First-principles data

Within r²SCAN+rVV10, zirconium copper silicide (ZrCuSi) (Pnma, orthorhombic) is found to have a hyperbolic bandwidth of 0.00 eV, a CIELAB chroma of 3, a color coordinate L* of 75, a colour coordinate a* of 0.00, a colour coordinate b* of 3 and a minimum principal-axis plasma energy ħω_p,min of 2.74 eV.

potassium ruthenium germanide (KRu2Ge2) (Fddd, orthorhombic) was studied in DFT (r2SCAN), where its hyperbolic bandwidth equals 0.07 eV, its CIELAB chroma equals 5, its color coordinate L* equals 72, its colour coordinate a* equals -3, its colour coordinate b* equals 4 and its minimum principal-axis plasma energy ħω_p,min equals 1.49 eV.

Within DFT (r2SCAN), Au2GaAl3 (P-4m2) is found to have a hyperbolic bandwidth of 0.00 eV, a CIELAB chroma of 31, a color coordinate L* of 65, a colour coordinate a* of 28, a colour coordinate b* of -13 and a minimum principal-axis plasma energy ħω_p,min of 7.43 eV.

Mg2Ni3Ge (R-3m) was studied in DFT (r2SCAN), where its hyperbolic bandwidth equals 0.00 eV, its CIELAB chroma equals 7, its color coordinate L* equals 79, its colour coordinate a* equals 3, its colour coordinate b* equals 7 and its minimum principal-axis plasma energy ħω_p,min equals 2.90 eV.